Calculated properties

HSE06 predicts that La on Hf's site next to W on Hf's site in monoclinic HfO2 (P21/c) (charge -2, spin 3/2, about C1 symmetry, nucleus: W with 6 O at 2.03 to 2.20 Å, part of the defect and with the most spin) (remark: transition-metal guests' couplings missed their lab check; much of the isotropic part may be the PAW potential's error; the PAW potential made test molecules' isotropic parts too large; the orbital term is left out, and may be large; the isotropic part lacks core polarization; in a test radical the isotropic part was over 25% off the all-electron value) has a tungsten-183 isotropic HFCC of -171 MHz.